Simulation summary

| Formula | Space group | Functional | Result |
|---|---|---|---|
| MgPdO<sub>3</sub> (magnesium palladium oxide) | R3c, rhombohedral | r2SCAN shifted to the HSE06 gap | ordinary-ray index of refraction at a wavelength of 589 nm 3.38; refractive index along the c axis at 589 nm 3.52 |
| CuPb<sub>3</sub>Ge<sub>5</sub>O<sub>14</sub> | C2/c, monoclinic | r2SCAN shifted to the HSE06 gap | 589 nm refractive index along an indicatrix axis inclined at 23° to a 1.92; refractive index at 589 nm for light polarized along b 1.95; index of refraction at 589 nm for light polarized 11° from the c-axis 1.96 |